DFT results

α-gallium nitride, iridium interstitial defect (Ir_i), net spin 1 μB at charge 0 and 0 μB at charge -1
functional: HSE06 + one-dimensional multiphonon theory
remark: other routes probably dominate; such values missed their lab check badly, and real capture can be far faster
direct non-radiative multiphonon capture cross-section for electrons at room temperature, defect initially in charge state 0: 8.7e-18 cm²
direct non-radiative multiphonon capture cross-section for electrons at 150 K, defect initially in charge state 0: 1.3e-17 cm²
direct non-radiative multiphonon capture cross-section for electrons at 450 K, defect initially in charge state 0: 6.4e-18 cm²
direct multiphonon rate coefficient for electron capture at room temperature into the defect with initial charge q = 0: 2.3e-10 cm³/s
thermal activation energy of σn near 300 K, electron capture at q = 0: -0.02 eV